{"compound": "Mg16Cr7NbN24", "space_group": "Pm", "method": "DFT-r2SCAN", "theoretical density [g/cm³]": 3.44, "decomposition energy (negative if stable) [meV/atom]": 36, "atomization energy per atom [eV/atom]": 4.49}
{"compound": "Sc3IrO7", "space_group": "C222_1", "method": "DFT-r2SCAN", "theoretical density [g/cm³]": 5.89, "decomposition energy (negative if stable) [meV/atom]": 62, "atomization energy per atom [eV/atom]": 6.38}
{"compound": "Ga2S3", "space_group": "C2/c", "method": "DFT-r2SCAN", "theoretical density [g/cm³]": 3.44, "decomposition energy (negative if stable) [meV/atom]": 49, "atomization energy per atom [eV/atom]": 3.65, "lab value": "Ga2S3 (Cc): density = 3.6 g/cm³, cohesive energy = 3.92 eV per atom (heats of formation)"}
{"compound": "TaRu3Si2", "space_group": "P4/mmm", "method": "DFT-r2SCAN", "theoretical density [g/cm³]": 11.15, "decomposition energy (negative if stable) [meV/atom]": 37, "atomization energy per atom [eV/atom]": 6.60, "density of states at the Fermi energy [per eV per atom]": 0.55}
{"compound": "LaBi", "space_group": "Fm-3m", "method": "DFT-r2SCAN", "theoretical density [g/cm³]": 7.82, "atomization energy per atom [eV/atom]": 4.42, "density of states at the Fermi energy [per eV per atom]": 0.066}
{"compound": "Ca5V3O12", "space_group": "Pnma", "method": "DFT-r2SCAN", "theoretical density [g/cm³]": 3.22, "decomposition energy (negative if stable) [meV/atom]": -9, "atomization energy per atom [eV/atom]": 6.02, "density of states at the Fermi energy [per eV per atom]": 0.44}
{"compound": "Ca3Ga3N5", "space_group": "P-1", "method": "DFT-r2SCAN", "theoretical density [g/cm³]": 4.37, "decomposition energy (negative if stable) [meV/atom]": 35, "atomization energy per atom [eV/atom]": 4.36}
{"compound": "Mg2HgCd2Se5", "space_group": "I-4m2", "method": "r²SCAN+rVV10", "theoretical density [g/cm³]": 5.24, "decomposition energy (negative if stable) [meV/atom]": 17, "atomization energy per atom [eV/atom]": 2.96}
{"compound": "CuCdGaS3", "space_group": "P-4", "method": "DFT-r2SCAN", "theoretical density [g/cm³]": 4.58, "decomposition energy (negative if stable) [meV/atom]": 25, "atomization energy per atom [eV/atom]": 3.50}
{"compound": "NaCo3O6", "space_group": "C2/m", "method": "DFT-r2SCAN", "theoretical density [g/cm³]": 4.37, "decomposition energy (negative if stable) [meV/atom]": 10, "atomization energy per atom [eV/atom]": 4.58}
{"compound": "Hg4TeSeS2", "space_group": "I-42m", "method": "r²SCAN+rVV10", "theoretical density [g/cm³]": 7.79, "decomposition energy (negative if stable) [meV/atom]": 45, "atomization energy per atom [eV/atom]": 1.97, "density of states at the Fermi energy [per eV per atom]": 0.01}
{"compound": "TiTa2C3", "space_group": "P-3m1", "method": "DFT-r2SCAN", "theoretical density [g/cm³]": 11.42, "decomposition energy (negative if stable) [meV/atom]": 21, "atomization energy per atom [eV/atom]": 8.04, "density of states at the Fermi energy [per eV per atom]": 0.29}
{"compound": "titanium(III) oxyfluoride", "space_group": "P4_2/m", "method": "DFT-r2SCAN", "theoretical density [g/cm³]": 4.02, "decomposition energy (negative if stable) [meV/atom]": 23, "atomization energy per atom [eV/atom]": 6.14, "lab value": "TiOF (rutile, P42/mnm): density = 4.22 g/cm³ (X-ray density, X-ray cell)"}
{"compound": "G-phase MnAl12", "method": "DFT-r2SCAN", "theoretical density [g/cm³]": 3.03, "decomposition energy (negative if stable) [meV/atom]": 3, "atomization energy per atom [eV/atom]": 3.63, "density of states at the Fermi energy [per eV per atom]": 0.29}
{"compound": "Li2W2O7", "space_group": "P-1", "method": "r²SCAN+rVV10", "theoretical density [g/cm³]": 6.14, "decomposition energy (negative if stable) [meV/atom]": 0, "atomization energy per atom [eV/atom]": 6.04}
{"compound": "Sc4PS3", "space_group": "Pm-3m", "method": "DFT-r2SCAN", "theoretical density [g/cm³]": 3.56, "decomposition energy (negative if stable) [meV/atom]": 5, "atomization energy per atom [eV/atom]": 5.59, "density of states at the Fermi energy [per eV per atom]": 0.45}